{"formula": "α-Al2O3", "sg": "R-3c", "case": "interstitial Ru, charge +3, spin 1/2, about C1 symmetry, nucleus: Al with 6 O at 1.85 to 1.92 Å and 1 Ru at 2.26 Å, part of the defect, 2.26 Å from the atom with the most spin", "xc": "HSE06 hybrid DFT", "²⁷Al C_Q [MHz]": -4.51, "asymmetry parameter of the electric-field-gradient (EFG) tensor": 0.02, "net spin within the atom's Voronoi cell [electrons]": -0.002, "N_s↑ − N_s↓ in the atom's PAW sphere [electrons]": -0.001, "p contribution to the site's PAW-sphere spin magnetisation [electrons]": -0.001, "atomic d spin population ρ_d (PAW sphere) [electrons]": -0.001}